antipolar orthorhombic (Pbca) HfO2 with La on 12.5% of the cation sites and Mo on 6.25% of the cation sites, stress-free, one quasi-random Hf26La4Mo2O64 cell by GGA-PBEsol (remark: not checked against measurements) => energy relative to the polar o-phase (Pca2_1) 2.7 meV per formula unit
tetragonal P42/nmc Hf0.5Zr0.5O2 with Ni substituting 6.25% of the cation sites and charge-compensating vacancies on 3.12% of the O sites, fully relaxed, single Hf15Zr15Ni2O62 SQS by r²SCAN (remark: the same calculation in r2SCAN+rVV10 missed its lab check; the tetragonal cell has distorted in this method) => energy relative to the polar o-phase (Pca2_1) 6.0 meV per formula unit
P21/c monoclinic phase of ZrO2 with Fe dopants at 6.25% of cation sites and charge-neutralizing O vacancies at 1.56% of sites, fully relaxed, single Zr30Fe2O63 SQS by r²SCAN+rVV10 (remark: not checked against measurements) => energy relative to the polar o-phase (Pca2_1) -36.8 meV per formula unit
antipolar Hf0.5Zr0.5O2 (orthorhombic, Pbca, No. 61) with cation-site occupancies of 6.25% Gd and 3.12% Ge and a compensating O-site vacancy fraction of 1.56%, fully relaxed, single Zr15Hf14Gd2GeO63 SQS by HSE06 on r²SCAN+rVV10 geometries (remark: not checked against measurements) => energy relative to the polar o-phase (Pca2_1) -1.5 meV per formula unit
aluminum-doped tetragonal HfO2 (P42/nmc) with a dopant cation fraction of 12.5%, compensating oxygen vacancies at a site fraction of 3.12% and the dopants filling neighboring cation planes one by one along the polar phase's c direction, fully relaxed Hf28Al4O62 supercell by HSE06 on r²SCAN+rVV10 geometries (remark: the same calculation in r2SCAN+rVV10 missed its lab check; the tetragonal cell is distorted, and is tetragonal only on average) => energy relative to the polar o-phase (Pca2_1) -0.9 meV per formula unit
antipolar ZrO2 (orthorhombic, Pbca, No. 61) with cation-site occupancies of 6.25% La and 3.12% Ge and a compensating O-site vacancy fraction of 1.56%, fully relaxed, single Zr29La2GeO63 SQS by HSE06 on r²SCAN+rVV10 geometries (remark: not checked against measurements) => energy relative to the polar o-phase (Pca2_1) 3.8 meV per formula unit
P21/c monoclinic phase of Hf0.5Zr0.5O2 with Sr dopants at 9.38% of cation sites and charge-neutralizing O vacancies at 4.69% of sites, fully relaxed, single Zr15Hf14Sr3O61 SQS by r²SCAN (remark: not checked against measurements) => energy relative to the polar o-phase (Pca2_1) -27.3 meV per formula unit
monoclinic (P21/c) HfO2 with Ti on 18.8% of the cation sites, stress-free, one quasi-random Hf26Ti6O64 cell by LDA (remark: not checked against measurements) => energy relative to the polar o-phase (Pca2_1) -65.4 meV per formula unit
Hf0.5Zr0.5O2 with the monoclinic P21/c structure and dual cation substitution by Ga (6.25%) and Ta (6.25%), fully relaxed, single Hf14Zr14Ga2Ta2O64 SQS by GGA-PBEsol (remark: not checked against measurements) => energy relative to the polar o-phase (Pca2_1) -52.4 meV per formula unit
antipolar orthorhombic (Pbca) ZrO2 with Al on 6.25% of the cation sites and F on 3.12% of the anion sites, stress-free, one quasi-random Zr30Al2O62F2 cell by r²SCAN+rVV10 (remark: not checked against measurements) => energy relative to the polar o-phase (Pca2_1) 4.4 meV per formula unit
tetragonal (P42/nmc) ZrO2 with Ge on 12.5% of the cation sites, with the dopants filling adjacent cation planes in turn, normal to the polar phase's a axis, stress-free, Zr28Ge4O64 cell by r²SCAN (remark: the same calculation in r2SCAN+rVV10 missed its lab check) => energy relative to the polar o-phase (Pca2_1) 11.1 meV per formula unit
t-Hf0.5Zr0.5O2 (space group P42/nmc) co-doped with 6.25% Al and 3.12% Si on cation sites plus 1.56% compensating V_O per O site, fully relaxed, single Zr15Hf14Al2SiO63 SQS by GGA-PBEsol (remark: the same calculation in r2SCAN+rVV10 missed its lab check; the polar phase is strongly distorted; the tetragonal cell is distorted, and is tetragonal only on average) => energy relative to the polar o-phase (Pca2_1) -31.2 meV per formula unit
ZrO2 + 3.12 at.% C (cation basis), orthorhombic Pbca, antipolar, fully relaxed, single Zr31CO64 SQS by r²SCAN+rVV10 (remark: not checked against measurements) => energy relative to the polar o-phase (Pca2_1) -9.7 meV per formula unit
Zr-doped tetragonal HfO2 (P42/nmc) with 25% of the cation sites substituted, fully relaxed, single Hf24Zr8O64 SQS by r²SCAN+rVV10 (remark: this method missed its lab check) => energy relative to the polar o-phase (Pca2_1) 67.5 meV per formula unit
Ce-doped tetragonal HfO2 (P42/nmc) with 9.38% of the cation sites substituted, fully relaxed, single Hf29Ce3O64 SQS by HSE06 on r²SCAN+rVV10 geometries (remark: the same calculation in r2SCAN+rVV10 missed its lab check) => energy relative to the polar o-phase (Pca2_1) 55.2 meV per formula unit
tetragonal P42/nmc HfO2 with Ba substituting 6.25% of the cation sites and charge-compensating vacancies on 3.12% of the O sites, fully relaxed, single Hf30Ba2O62 SQS by LDA (remark: the same calculation in r2SCAN+rVV10 missed its lab check; the tetragonal cell is distorted, and is tetragonal only on average) => energy relative to the polar o-phase (Pca2_1) -5.7 meV per formula unit
Hf0.5Zr0.5O2 + 12.5 at.% Te (cation basis), orthorhombic Pbca, antipolar, fully relaxed, single Hf14Zr14Te4O64 SQS by LDA (remark: not checked against measurements) => energy relative to the polar o-phase (Pca2_1) 2.7 meV per formula unit
t-ZrO2 (space group P42/nmc) co-doped with 6.25% Y and 3.12% Si on cation sites plus 1.56% compensating V_O per O site, fully relaxed, single Zr29Y2SiO63 SQS by HSE06 on r²SCAN+rVV10 geometries (remark: the same calculation in r2SCAN+rVV10 missed its lab check) => energy relative to the polar o-phase (Pca2_1) -27.5 meV per formula unit
P21/c monoclinic phase of Hf0.5Zr0.5O2 with Fe dopants at 6.25% of cation sites and charge-neutralizing O vacancies at 1.56% of sites, fully relaxed, single Hf15Zr15Fe2O63 SQS by GGA-PBEsol (remark: not checked against measurements) => energy relative to the polar o-phase (Pca2_1) -57.4 meV per formula unit
t-Hf0.5Zr0.5O2 (space group P42/nmc) co-doped with 12.5% Y and 6.25% Ti on cation sites plus 3.12% compensating V_O per O site, fully relaxed, single Hf13Zr13Y4Ti2O62 SQS by r²SCAN+rVV10 (remark: this method missed its lab check; the tetragonal cell is distorted, and is tetragonal only on average) => energy relative to the polar o-phase (Pca2_1) -20.9 meV per formula unit
monoclinic P21/c HfO2 with uncompensated V_O on 6.25% of the O sites, fully relaxed Hf32O60 supercell by r²SCAN (remark: not checked against measurements) => energy relative to the polar o-phase (Pca2_1) -47.3 meV per formula unit
monoclinic HfO2 (space group P21/c) with 50% Zr on the cation sublattice, the dopants stacked plane by plane in adjacent cation planes perpendicular to the c axis of the polar phase, fully relaxed Hf16Zr16O64 supercell by r²SCAN (remark: not checked against measurements) => energy relative to the polar o-phase (Pca2_1) -55.9 meV per formula unit
monoclinic (P21/c) ZrO2 with Te on 3.12% of the cation sites, stress-free, one quasi-random Zr31TeO64 cell by r²SCAN+rVV10 (remark: not checked against measurements) => energy relative to the polar o-phase (Pca2_1) -35.0 meV per formula unit
ZrO2 with the monoclinic P21/c structure and dual cation substitution by In (3.12%) and Ta (3.12%), fully relaxed, single Zr30InTaO64 SQS by GGA-PBEsol (remark: not checked against measurements) => energy relative to the polar o-phase (Pca2_1) -49.9 meV per formula unit
tetragonal (P42/nmc) Hf0.5Zr0.5O2 with N on 3.12% of the anion sites and compensating vacancies on 1.56% of the O sites, stress-free, one quasi-random Hf16Zr16O61N2 cell by HSE06 on r²SCAN+rVV10 geometries (remark: the same calculation in r2SCAN+rVV10 missed its lab check) => energy relative to the polar o-phase (Pca2_1) 33.1 meV per formula unit
non-polar orthorhombic (Pbcn) HfO2 with uncompensated vacancies on 3.12% of the O sites, fully relaxed Hf32O62 supercell by GGA-PBEsol (remark: not checked against measurements) => energy relative to the polar o-phase (Pca2_1) 90.4 meV per formula unit
Hf0.5Zr0.5O2 + 18.8 at.% Ce (cation basis), orthorhombic Pbca, antipolar, fully relaxed, single Hf13Zr13Ce6O64 SQS by r²SCAN (remark: not checked against measurements) => energy relative to the polar o-phase (Pca2_1) -0.7 meV per formula unit
tetragonal P42/nmc HfO2 with Sc substituting 12.5% of the cation sites and charge-compensating vacancies on 3.12% of the O sites, fully relaxed, single Hf28Sc4O62 SQS by GGA-PBEsol (remark: the same calculation in r2SCAN+rVV10 missed its lab check; the tetragonal cell is distorted, and is tetragonal only on average) => energy relative to the polar o-phase (Pca2_1) 9.7 meV per formula unit
ZrO2 in the antipolar Pbca phase with Si substituting on 3.12% of cation sites and uncompensated V_O on 1.56% of O sites, fully relaxed, single Zr31SiO63 SQS by GGA-PBEsol (remark: not checked against measurements) => energy relative to the polar o-phase (Pca2_1) -0.9 meV per formula unit
antipolar orthorhombic (Pbca) HfO2 doped with 12.5 cat.% Sm, charge-compensated by oxygen vacancies on 3.12% of the O sites, fully relaxed, single Hf28Sm4O62 SQS by r²SCAN (remark: not checked against measurements) => energy relative to the polar o-phase (Pca2_1) -2.2 meV per formula unit
yttrium and molybdenum co-doped ZrO2, antipolar orthorhombic phase (Pbca), at 12.5% and 6.25% of cation sites, respectively, fully relaxed, single Zr26Y4Mo2O64 SQS by GGA-PBEsol (remark: not checked against measurements) => energy relative to the polar o-phase (Pca2_1) -2.0 meV per formula unit
Y/Nb co-doped tetragonal Hf0.5Zr0.5O2 (P42/nmc) with 12.5% Y and 12.5% Nb on the cation sites, fully relaxed, single Hf12Zr12Y4Nb4O64 SQS by r²SCAN (remark: the same calculation in r2SCAN+rVV10 missed its lab check) => energy relative to the polar o-phase (Pca2_1) -6.5 meV per formula unit